DFT results

Within ωB97X-D3(BJ), the reactant complex of the gas-phase protolysis Rh(hfac)(CO)2 + (CH3)2NNH2 → Rh(CH3N(CH3)NH)(CO)2 + Hhfac (singlet; Hhfac: hexafluoroacetylacetone (enol), hfac: hexafluoroacetylacetonate) is found to have a Rh–O distance (bond broken in the reaction) of 2.09 Å, a rhodium-oxygen bond order from Mayer analysis for the bond that the reaction breaks of 0.40, a H–N distance (bond broken in the reaction) of 1.02 Å, a hydrogen-nitrogen bond order from Mayer analysis for the bond that the reaction breaks of 0.98, a separation of the rhodium and nitrogen atoms between which the reaction forms a bond of 2.18 Å and a Mayer bond order (MBO) of the Rh–N bond created during the reaction of 0.35.